Within HSE06 hybrid DFT, a random substitutional alloy of Cu0.75Ag2.25AsS4 (Pmn21) is found to have a calculated bowing parameter b of the energy gap of 0.40 eV.
Within HSE06 hybrid DFT, a random alloy of Cu2HgGe0.733Sn0.267S4 (I-42m) is found to have a calculated bowing parameter b of the energy gap of 0.05 eV.